Calculations on an In atom (bonded to 5 O; 3.95 Å from the defect) at interstitial H (charge -1; as H on metal; nearest metals In at 1.9 Å, In at 2.1 Å, In at 2.8 Å, In at 2.8 Å and Zn at 2.9 Å) in low-density a-InGaZnO₄ (ρ = 4.75 g/cm³) with r2SCAN meta-GGA (remark: such values missed their lab check, which had only other elements; a learned potential made the glass; the structure isn't a minimum in HSE06; usually not the lowest form at this charge) yield a quadrupole coupling C_Q of ¹¹⁵In of 215 MHz and a field-gradient asymmetry η of 0.62.
Calculations on an In atom (bonded to 6 O; 3.87 Å from the defect) at an O vacancy (charge 0; the missing O was bonded to 3 In; nearest metals In at 1.5 Å, In at 1.9 Å, In at 2.9 Å, In at 3.5 Å and In at 3.7 Å) in a-InGaZnO (In:Ga:Zn = 4:1:1) with LAK on r2SCAN geometries (remark: such values missed their lab check, which had only other elements; a learned potential made the glass; the structure isn't a minimum in HSE06) yield a quadrupole coupling C_Q of ¹¹⁵In of 132 MHz.